DFT results

Mg3ZnCl8 (P1)
functional: DFT (r2SCAN)
enthalpy of mixing ΔH_mix from the Pna21 end members ZnCl2 and MgCl2: 0.759 meV/atom